DFT results

Crystal; Symmetry; Case; Functional; Directionally averaged κ_L at 300 K from the r2SCAN phonon BTE with one element's mass altered [W/mK]; Maximum directional κ_L at 300 K from the r2SCAN phonon Boltzmann transport equation with one element's mass modified [W/mK]; Smallest principal component of the lattice thermal conductivity tensor at 300 K from the Boltzmann transport equation with r²SCAN and a modified mass for one element [W/mK]; κ_L,max/κ_L,min at 300 K (r²SCAN, BTE, mass of one element modified); r2SCAN BTE isotope-pure κ_ph at T = 300 K, averaged over directions, with one element assigned a different mass [W/mK]; r²SCAN BTE mode-averaged phonon linewidth normalized by frequency at 300 K with mass substitution on one element [%]
CaHfNi2Sb2; I-42d; temperature: 300, mass of: Ca, mass: 178.5; Boltzmann equation in r2SCAN, with Ca's mass set to 178.5; 5.31; 5.56; 4.80; 1.16; 5.38; 0.84